compound, case, method, remark, IR band intensity per simulation cell (sum over both field directions parallel to the surface) [km/mol]
a-SiO2 (4.1 OH/nm²), "band of the O-H stretch of OH bonded to Si (2 modes per cell) at the reacting site after the step O-H* + O-MoOCl3* → (O)2MoOCl2* + HCl (earlier: MoOCl4 binds at O-H and loses Cl as HCl), cell covering 1.5 square nanometres", DFT (PBEsol), "not checked against measurements; one small patch, and a learned potential made the glass; another conformer than in r2SCAN+rVV10; the product may have lower forms; rough, from few k-points", 160